Within PBEsol on rescaled r2SCAN geometries, a freestanding (100) thin film (t = 0.84 nm) of ScAl in Pm-3m (5 atomic layers, symmetric Al termination) (remark: not checked against measurements) is found to have an energy per atom relative to the bulk crystal at 0 K (excess atoms referenced to Al metal) of 0.354 eV/atom and an E_excess/A_nominal at 0 K (surplus atoms vs. metallic Al) of 1.27 J/m^2.